When Al substituting for Ni at the coincidence interface of Si-terminated NiSi2(111) with Ti-terminated TiN(111) (one solute atom per 0.88 nm², matched at 7:12 surface cells, rotated by 10.9°, TiN strained by -2.8% and -2.8%) is calculated with r2SCAN (remark: not checked against measurements; an idealized interface, with no sites tried inside the TiN; the conductor would break within itself first), the free-surface segregation energy from a substitutional site in bulk NiSi2 (negative if bound) (solute on the NiSi2 fracture surface) is -0.88 eV.
When As on an interfacial Si site (coincidence interface, Si-terminated NiSi<sub>2</sub>(111) / Ta-terminated WC-type TaN(0001)) (1 solute per 0.88 nm², 7:12 surface unit cell match, twist angle 10.9°, TaN strain -1% and -1%) is calculated with r2SCAN (remark: not checked against measurements; an idealized interface, with no sites tried inside the TaN; the host has moments that may be an artifact; the conductor would break within itself first), the free-surface segregation energy from a substitutional site in bulk NiSi2 (negative if bound) (solute on the TaN fracture surface) is -2.83 eV.